{"formula": "hexagonal GaN", "case": "cadmium substitutional on gallium complexed with an indium substitutional on gallium, charge +1, spin 1, about C1 symmetry, nucleus: N with 3 Ga at 1.94 to 1.96 Å and 1 Cd at 2.19 Å, with the most spin", "xc": "r2SCAN on HSE06 geometries", "remark": "in a test radical the isotropic part was over 25% off the all-electron value", "¹⁴N Fermi contact hyperfine constant [MHz]": 9.57, "¹⁴N dipolar HFCC A_dip (A∥ = A_iso + 2A_dip) [MHz]": 6.37}
{"formula": "cubic BN", "case": "boron-on-nitrogen antisite, charge 0, spin 1, about Cs symmetry, nucleus: N with 4 B at 1.55 to 1.58 Å, 2.6 Å from the atom with the most spin, mean of 2 alike", "xc": "r2SCAN on HSE06 geometries", "remark": "the ground state is unsure; in a test radical the isotropic part was over 25% off the all-electron value", "¹⁴N Fermi contact hyperfine constant [MHz]": 4.91, "¹⁴N dipolar HFCC A_dip (A∥ = A_iso + 2A_dip) [MHz]": 1.56}
{"formula": "cubic In2O3", "case": "nitrogen substitutional on oxygen complexed with a tin substitutional on indium, charge +1, spin 1/2, on the In site with 6 O at a mean 2.18 Å, about C1 symmetry, nucleus: N with 1 Sn at 2.12 Å and 3 In at 2.17 to 2.51 Å, part of the defect and with the most spin", "xc": "r2SCAN on HSE06 geometries", "remark": "in a test radical the isotropic part was over 25% off the all-electron value", "¹⁴N Fermi contact hyperfine constant [MHz]": 50.1, "¹⁴N dipolar HFCC A_dip (A∥ = A_iso + 2A_dip) [MHz]": 36.2}
{"formula": "wurtzite AlN", "sg": "P63mc", "case": "C on N's site next to Ge on Al's site, charge -1, spin 1/2, about Cs symmetry, nucleus: N with 3 Al at 1.86 to 1.87 Å and 1 Ge at 2.05 Å, 2.05 Å from the atom with the most spin", "xc": "r2SCAN on HSE06 geometries", "remark": "this charge is never the stable one; in a test radical the isotropic part was over 25% off the all-electron value", "¹⁴N Fermi contact hyperfine constant [MHz]": 66.7, "¹⁴N dipolar HFCC A_dip (A∥ = A_iso + 2A_dip) [MHz]": 5.35}
{"formula": "beta-Si3N4", "sg": "P6_3/m", "case": "phosphorus substitutional on silicon complexed with a titanium substitutional on silicon, charge -2, spin 1/2, about C1 symmetry, nucleus: N with 1 P at 1.66 Å, 1 Si at 1.69 Å and 1 Ti at 1.94 Å, 1.94 Å from the atom with the most spin", "xc": "DD-PBE0 on HSE06 geometries", "¹⁴N Fermi contact hyperfine constant [MHz]": -4.83, "¹⁴N dipolar HFCC A_dip (A∥ = A_iso + 2A_dip) [MHz]": -0.63, "¹⁴N quadrupole coupling constant e²qQ/h [MHz]": 2.31, "local spin population from Voronoi analysis [electrons]": 0.017}
{"formula": "Si2N2O", "sg": "Cmc21", "case": "B on Si's site next to P on Si's site, charge -1, spin 1/2, about C1 symmetry, nucleus: N with 1 B at 1.59 Å, 1 P at 1.68 Å and 1 Si at 1.74 Å, 1.68 Å from the atom with the most spin", "xc": "PBEsol on HSE06 geometries", "remark": "this charge is never the stable one", "¹⁴N Fermi contact hyperfine constant [MHz]": 80.4, "¹⁴N dipolar HFCC A_dip (A∥ = A_iso + 2A_dip) [MHz]": 5.63, "¹⁴N quadrupole coupling constant e²qQ/h [MHz]": -2.08, "local spin population from Voronoi analysis [electrons]": 0.120}
{"formula": "ordered Hf0.5Zr0.5O2", "sg": "Pc", "case": "nitrogen substitutional on oxygen complexed with a silicon substitutional on hafnium, polar orthorhombic phase, Hf and Zr in alternate (001) planes, charge +2, spin 1/2, on the O site with 2 Hf and 2 Zr at a mean 2.19 Å, about C1 symmetry, nucleus: N with 1 O at 1.36 Å, 1 Si at 1.81 Å and 1 Zr at 2.39 Å, part of the defect and with the most spin", "xc": "PBEsol on HSE06 geometries", "¹⁴N Fermi contact hyperfine constant [MHz]": 23.6, "¹⁴N dipolar HFCC A_dip (A∥ = A_iso + 2A_dip) [MHz]": 33.5, "local spin population from Voronoi analysis [electrons]": 0.618}
{"formula": "rutile SnO2", "sg": "P4_2/mnm", "case": "aluminum substitutional on tin complexed with a nitrogen substitutional on oxygen, charge -1, spin 1/2, about C2v symmetry, nucleus: N with 1 Al at 2.03 Å and 2 Sn at 2.11 Å, part of the defect and with the most spin", "xc": "DFT-HSE06", "¹⁴N Fermi contact hyperfine constant [MHz]": 28.4, "¹⁴N dipolar HFCC A_dip (A∥ = A_iso + 2A_dip) [MHz]": 41.1, "¹⁴N quadrupole coupling constant e²qQ/h [MHz]": 4.33, "quadrupole asymmetry parameter": 0.26, "local spin population from Voronoi analysis [electrons]": 0.937, "integrated s spin density inside the atomic PAW sphere [electrons]": 0.022}